Calculated properties

Task: estimate the transition-state theory on rev-vdW-DF2//r2SCAN+rVV10 result for (diethylamino)trimethylsilane adsorbed on methylated amorphous SiO<sub>2</sub> with 2.8 Si-CH<sub>3</sub>/nm² and 1.4 OH/nm² (model of SiOCH) (1.45 nm² surface unit cell, gas-phase pressure of 10 Pa) (remark: not checked against measurements; one patch of a glass that a learned potential made; the slab may have a lower form).
Answer: log10 θ<sub>mol</sub>,eq (fractional, non-reactive) at 250 °C -7.6